Calculated properties

According to LDA, nickel incorporated on the rhodium sublattice (4-fold site) in Mg2Rh5AlB2 [P4/mbm] (doped with 5% nickel) has a density of states within about 0.4 eV of the Fermi level of 0.283 states/eV per atom.
According to r2SCAN+SOC, La2Rh3AuSb4 [C222] has a density of states within about 0.4 eV of the Fermi level of 0.465 states/eV per atom.
At the HSE06 level, neutral antisite tantalum on the niobium sublattice in Ta3Nb2Fe [Cmmm] (24-atom supercell) shows a density of states within about 0.4 eV of the Fermi level of 0.908 states/eV per atom, a spin polarisation near the Fermi level of 4.51 % and a largest spin moment on one atom of 2.872 μB.
At the PBEsol level, Hf5ZrC3N3 [P3m1] shows a density of states within about 0.4 eV of the Fermi level of 0.222 states/eV per atom.
According to r2SCAN+D3(BJ)-ATM+SOC, a neutral barium-site vacancy (7-fold site) in Ba4Zn3 [R-3m] (28-atom supercell) has a density of states within about 0.4 eV of the Fermi level of 1.020 states/eV per atom.
According to PBEsol, Co substituting for Ru (site 4 of 5) in Ru4Ir [P-6m2] (4.17% Co) has a density of states within about 0.4 eV of the Fermi level of 0.845 states/eV per atom.
According to PBEsol, WZnAl2 [I-4m2] has a density of states within about 0.4 eV of the Fermi level of 0.175 states/eV per atom.
According to HLE17, a neutral Ni vacancy (next to 8 Ni and 4 Sb) in HfNi6Sb [P4/mmm] (32-atom cell) has a density of states within about 0.4 eV of the Fermi level of 0.540 states/eV per atom.
At the r2SCAN level, Ti3TaC2As2 [P3m1] shows a density of states within about 0.4 eV of the Fermi level of 0.430 states/eV per atom.
According to SOGGA, La2IrAu3Al4 [C222] has a density of states within about 0.4 eV of the Fermi level of 0.583 states/eV per atom.
According to HISS, a neutral Cu-on-Al antisite (site 2 of 3) in IrNiCu2Al4 [Cmm2] (32-atom cell) has a density of states within about 0.4 eV of the Fermi level of 0.175 states/eV per atom.
According to optB86b-vdW, tungsten incorporated on the manganese sublattice in Heusler MnCo2Si (site fraction 1/8) has a density of states within about 0.4 eV of the Fermi level of 0.546 states/eV per atom, a spin polarisation near the Fermi level of 6.09 %, a net spin moment of the cell of 38.96 μB and a largest spin moment on one atom of 3.064 μB.
According to LDA, chlorine incorporated on the sulfur sublattice in NaCl-type LuS (doped with 25% chlorine) has a density of states within about 0.4 eV of the Fermi level of 0.485 states/eV per atom.
According to r2SCAN, TiMnTe4 [P-3m1] has a density of states within about 0.4 eV of the Fermi level of 0.463 states/eV per atom, a spin polarisation near the Fermi level of 44.60 % and a largest spin moment on one atom of 3.628 μB.
At the PBEsol level, Ta substituting for Ir in CrIr3 [Pm-3m] (1 in 24) shows a density of states within about 0.4 eV of the Fermi level of 0.791 states/eV per atom, a spin polarisation near the Fermi level of 31.53 %, a net spin moment of the cell of 9.571 μB and a largest spin moment on one atom of 1.637 μB.
According to PBEsol, nickel incorporated on the copper sublattice in TiCoCuAl [F-43m] (site fraction 1/8) has a density of states within about 0.4 eV of the Fermi level of 0.750 states/eV per atom.